According to rev-vdW-DF2, Mn2SnPb3 (Fmm2) has a magnetic moment of 0.91 μ_B/atom.
According to DD-RSH-CAM, BiCrCl6 (C2) (constrained to the BiCrBr6 lattice) has a magnetic moment of 0.38 μ_B/atom.
At the rev-vdW-DF2 level, CrPSe4 (C2/m) shows a magnetic moment of 0.36 μ_B/atom.
According to optB88-vdW, Mn3Fe3Pt2Ni2 (P4mm) has a magnetic moment of 1.81 μ_B/atom.